Calculated properties

compound, case, theory, remark, result
clean C54-TiSi2(001), "reaction HfCp(OMe)3 → Hf(C5H5)(OMe)2* + OMe* (HfCp(OMe)3 = (cyclopentadienyl)trimethoxohafnium), surface cell area 1.57 nm²", rev-vdW-DF2//r²SCAN+rVV10, not checked against measurements; other bonds change too; the slab has a lower form, reaction energy (from the separated reactants to the adsorbed products) -3.29 eV
"Si(100)-(2×1), with one H on each dimer atom, carrying the product of MoOCl4 → MoOCl3* + Cl* (opening one of the surface's Si-Si bonds)", "reaction MoCl3(μ-O)* + H2 → MoHCl2(μ-O)* + HCl, 1.18 nm² cell", rev-vdW-DF2//r²SCAN+rVV10, not checked against measurements; other bonds change too; the precursor's own reaction is doubtful, reaction energy (from the separated reactants to the adsorbed products) 0.64 eV; desorption energy of the gaseous product 0.31 eV
clean (110)-oriented NiAl surface, "reaction MoF6 → MoF5* + F*, surface cell area 0.92 nm²", RPBE//r²SCAN+rVV10, not checked against measurements; other bonds change too, "reaction energy (from the separated reactants to the adsorbed products, with the surface annealed) -1.71 eV"
amorphous MoO3 with 4.1 OH per nm² (a model of molybdenum's native oxide), "reaction Ru(EtCp)2 → C14H17Ru* + H* (by C-H scission; Ru(EtCp)2 = bis(ethylcyclopentadienyl)ruthenium) at a full inhibitor layer of butylphosphonic acid (bound by BuPO3H2 + OH* → PC4H10O3* + H2O; 3.4 per nm²), 1.46 nm² cell", r²SCAN+rVV10, not checked against measurements; one patch of a glass that a learned potential made, reaction energy (from the separated reactants to the adsorbed products) 0.23 eV
amorphous HfO2 film surface with an areal OH density of 6.7/nm², "reaction O-H* + ZrCp(NMe2)3 → O-Zr(C5H5)(NMe2)2* + HNMe2 (ZrCp(NMe2)3 = (cyclopentadienyl)tris(dimethylamido)zirconium) at a full inhibitor layer of butanethiol (bound by BuSH + OH* → C4H9S* + H2O; 3.3 per nm²), less one molecule per cell,, surface cell area 1.19 nm²", HSE06-D3(BJ)//r²SCAN+rVV10, not checked against measurements; one patch of a glass that a learned potential made, reaction energy (from the separated reactants to the adsorbed products) -1.47 eV
amorphous Si3N4 with 4.3×10¹⁴ cm⁻² NH2 and 4.3×10¹⁴ cm⁻² NH, "reaction N-H* + Si(NCO)4 → N-Si(NCO)3* + HNCO, surface cell area 1.16 nm²", r²SCAN+rVV10, not checked against measurements; its edge-sharing tetrahedra may be unusually reactive; one patch of a glass that a learned potential made; the slab has a lower form, reaction energy (from the separated reactants to the adsorbed products) -1.40 eV; reaction energy (from the separated reactants to the separated products) -0.83 eV; desorption energy of the gaseous product 0.58 eV
disordered RuO2 adlayer on Ru(0001) with surface OH coverage of 3.8 per nm² (model of native RuOx on Ru), "reaction O-H* + Hf(NMe2)4 → O-Hf(NMe2)3* + HNMe2 (Hf(NMe2)4 = tetrakis(dimethylamido)hafnium) at a full inhibitor layer of bis(dimethylamino)dimethylsilane (bound by SiMe2(NMe2)2 + H* → SiC4H12N* + C2H7N; 1.9 per nm²), less one molecule per cell,, surface cell area 1.57 nm²", optB88-vdW//r²SCAN+rVV10, not checked against measurements; its electronic state is in doubt; one patch of a glass that a learned potential made, reaction energy (from the separated reactants to the separated products) -2.44 eV
bare W(110), "reaction [C6H6N]* + Si2Cl6 → Cl* + [C6H6N]Si(SiCl3)Cl2* at a full inhibitor layer of aniline (bound by aniline → C6H6N* + ½ H2; 2.7 per nm²), 1.48 nm² cell", optB88-vdW//r²SCAN+rVV10, not checked against measurements, reaction energy (from the separated reactants to the adsorbed products) -1.14 eV
clean (100)-oriented TiC surface, "reaction Ru(dmbd)(CO)3 → C9H9O3Ru* + H* (by C-H scission; Ru(dmbd)(CO)3 = tricarbonyl(2,3-dimethylbutadiene)ruthenium), surface cell area 1.21 nm²", optB88-vdW//r²SCAN+rVV10, not checked against measurements, "reaction energy (from the separated reactants to the adsorbed products, with the surface annealed) -0.92 eV"
bare NiSi(010) slab cut from the Pnma cell with b as its shortest edge, "reaction MoO2Cl2 → MoO2Cl* + Cl*, surface cell area 1.13 nm²", r²SCAN+rVV10, not checked against measurements; the slab has a lower form, reaction energy (from the separated reactants to the adsorbed products) -3.69 eV
H-terminated Ru(0001) with one H atom in every fcc hollow, "reaction Ru(dmbd)(CO)3 → Ru(CO)3* + dmbd* (Ru(dmbd)(CO)3 = tricarbonyl(2,3-dimethylbutadiene)ruthenium), surface cell area 1.01 nm²", optB88-vdW//r²SCAN+rVV10, not checked against measurements, reaction energy (from the separated reactants to the adsorbed products) -0.80 eV
bare TiN(100), "reaction [C6H6N]* + AlHMe2 → Me* + [C6H6N]AlHMe* (AlHMe2 = hydridodimethylaluminium) at a full inhibitor layer of aniline (bound by aniline → C6H6N* + ½ H2; 4.5 per nm²), less one molecule per cell,, 1.78 nm² cell", optB88-vdW//r²SCAN+rVV10, not checked against measurements; in the adsorbed product the ligand only bridges to the surface, reaction energy (from the separated reactants to the adsorbed products) -1.22 eV